According to DFT (PBEsol), Zn₃BeS₂Se₂ [R3m] has a volume per atom of 19.4 Å3/atom.
According to DFT-LDA, CrCl₃ [Pm3̄m] (same cell size and shape as MoCl₃) has a near-Fermi-level density of states (DOS, window half-width ≈ 0.2 eV) of 1.377 states/eV per atom, an average Fermi velocity of 1.578 10⁵ m/s, a spin polarization near the Fermi level of 98.10 % and a largest atomic spin magnetic moment of 3.121 μ_B. When unstrained CrCl3 (vacancy-ordered CdCl2 type) is measured, the ordered moment is 3 μB (for Cr).